Simulation summary

Q: What does RPBE//rev-vdW-DF2 give for the reaction MoO2(acac)2(g) + 7/4 BH3(g) → Mo(s) + 7/4 BH2OC(CH3)(CHC(CH3)(O))(g) + 5/4 CO2(g) + 7/4 H2(g) (acac: acetylacetonate) (remark: this method missed its lab check, putting depositions too far uphill)?
A: The electronic reaction energy is -1.61 eV, the reaction free energy with each gas at 1 bar (200 °C) is -2.88 eV, the reaction free energy with each gas at 1 bar (300 °C) is -3.12 eV and the reaction free energy with each gas at 1 bar (400 °C) is -3.35 eV.

Task: estimate the r2SCAN+rVV10//rev-vdW-DF2 result for the reaction Ti(N(CH3)2)4(g) + 4 SiH3Cl(g) → TiSi2(s) + 4 CH3NCH2(g) + 2 SiCl2(g) + 8 H2(g) (remark: this method missed its lab check, putting depositions too far uphill).
Answer: electronic reaction energy 8.58 eV, reaction free energy with each gas at 1 bar (200 °C) 2.09 eV, reaction free energy with each gas at 1 bar (300 °C) 0.94 eV and reaction free energy with each gas at 1 bar (400 °C) -0.23 eV

Q: What does optB88-vdW//rev-vdW-DF2 give for the reaction Rh(acac)(cod)(g) + 11 HCOOH(g) → Rh(s) + 24 CO(g) + 41/2 H2(g) (acac: acetylacetonate, cod: 1,5-cyclooctadiene) (remark: this method missed its lab check, putting depositions too far uphill)?
A: The electronic reaction energy is 28.86 eV, the reaction free energy with each gas at 1 bar (200 °C) is 1.72 eV, the reaction free energy with each gas at 1 bar (300 °C) is -2.82 eV and the reaction free energy with each gas at 1 bar (400 °C) is -7.38 eV.

Task: estimate the r2SCAN+rVV10//rev-vdW-DF2 result for the reaction IrH(PF3)4(g) + SiCl4(g) + 3/2 H2(g) → IrSi(s) + 4 PF3(g) + 4 HCl(g) (remark: this method missed its lab check, putting depositions too far uphill).
Answer: electronic reaction energy 4.74 eV, reaction free energy with each gas at 1 bar (200 °C) 1.05 eV, reaction free energy with each gas at 1 bar (300 °C) 0.34 eV and reaction free energy with each gas at 1 bar (400 °C) -0.36 eV